compound, symmetry, theory, bulk modulus [GPa]
Mn2SiTe4, Pnma, r2SCAN+rVV10, 42
Cs2Cu2Te7Se, "P2_1, No. 4", r2SCAN+rVV10, 18